GaPdHf2 in Fm-3m, no. 225 | DFT-LDA | calculated energy band gap: 0.00 eV
Zn3HgSeTe3 in Pmm2, no. 25 | GGA-PBEsol | E_f: -0.37 eV/atom
AlInSc2N4 in Cmmm, no. 65, under biaxial strain of -1% in the (100) plane | PBEsol on HSE06 bands+SOC (remark: doubtful) | mean electron mobility in the plane of strain at 300 K: 238.3 cm2/V·s
chalcopyrite CuBSe2, -3% [110] uniaxial strain | MS-PBEl | E_strain: 7.877 meV atom⁻¹ | axial stress under uniaxial loading (tensile positive): -4.707 GPa